compound; case; functional; remark; result
amorphous InGaZnO4 of low density (5.24 g/cm³); In atom (bonded to 6 O at 2.10 to 2.33 Å), defect-free, quenched sample 2; r2SCAN with semicore states; "such values missed their lab check, which had only other elements; a learned potential made the glass; the sign means little, as η is near 1"; ¹¹⁵In quadrupolar coupling constant C_Q -52 MHz
vitreous SiO2; reaction Si-O + H2S → Si-SH + H-O of one molecule with one Si-O bond, at one 1.61 Å bond picked as typical, with the attacked Si bonded to 4 O, and the leaving O to 2 Si at an angle of 158° to the bond; rev-vdW-DF2 on r2SCAN+rVV10 geometries; "the same calculation in r2SCAN+rVV10 missed its lab check on reaction energies; a learned potential made the glass"; ΔE_rxn (vs. free molecule + empty glass, negative = favourable) 1.44 eV